PBEsol gives Sr2RuSnO6 (C2/m) (+1% uniaxial strain along [100], other dimensions held) an average nearest-neighbour interatomic distance of 2.100 angstrom, a minimum first-shell distance around Sn of 2.069 angstrom and a maximum first-shell Sn–neighbour separation r_max of 2.071 angstrom.

PET-OMat-S (machine-learned potential) gives Zr3HfO8 (P-4m2) (+2% biaxial strain in the (001) plane) an average volume per atom of 11.9 Å3/atom.